cubic zinc sulfide, B substitutional on Zn by DD-RSH-CAM (remark: a charge may not be stable; this method missed its lab check on levels) -> ZPL position for hole capture by a center of charge 0 3.71 eV, relaxation energy for hole capture in charge state 0 1.16 eV, average phonon energy ⟨ħω⟩ for hole trapping at a defect of charge 0 27 meV, lower bound to the Huang-Rhys S factor for hole capture at a centre in charge state 0 43.0, classical barrier ΔE_b for non-radiative hole capture in the 0 charge state 1.41 eV, vertical emission energy for radiative hole capture by the 0 state 2.55 eV
Al₂SbAs (P4̄m2), Sn at the As position (Sn_As), alloy with ordered site occupancies by r2SCAN+rVV10 with HSE06 band edges (remark: this method missed its lab check on levels) -> ZPL position for electron capture by a center of charge 0 0.90 eV, lattice reorganization energy λ (e⁻ capture, initial q = 0) 0.17 eV, average phonon energy for electron capture in charge state 0 34 meV, lower-bound estimate of the Huang–Rhys parameter S for electron trapping in charge state 0 4.9, classical CC-diagram barrier to nonradiative electron trapping by a defect of charge 0 0.81 eV, emission linewidth at 300 K for electron capture by the 0 charge state 0.23 eV
MgZn₇Se₈ (F4̄3m), interstitial Pt (Ptᵢ), alloy with ordered site occupancies by r2SCAN with HSE06 band edges (remark: a lower state may be missing) -> ZPL position for electron capture by a center of charge +1 1.78 eV, lattice reorganization energy λ (e⁻ capture, initial q = +1) 0.21 eV, average phonon energy for electron capture in charge state +1 26 meV, lower-bound estimate of the Huang–Rhys parameter S for electron trapping in charge state +1 8.1, classical CC-diagram barrier to nonradiative electron trapping by a defect of charge +1 2.89 eV, emission linewidth at 300 K for electron capture by the +1 charge state 0.26 eV
rhombohedral YOF (R3̄m), interstitial Ar (Arᵢ) by HSE (remark: a lower state may be missing; the carriers may be the host's own; a charge may not be stable; this method missed its lab check on levels) -> ZPL position for electron capture by a center of charge +1 6.07 eV, lattice reorganization energy λ (e⁻ capture, initial q = +1) 1.22 eV, average phonon energy for electron capture in charge state +1 56 meV, lower-bound estimate of the Huang–Rhys parameter S for electron trapping in charge state +1 21.9, classical CC-diagram barrier to nonradiative electron trapping by a defect of charge +1 4.85 eV, peak emission energy E_em for electron capture at charge +1 (if radiative) 4.86 eV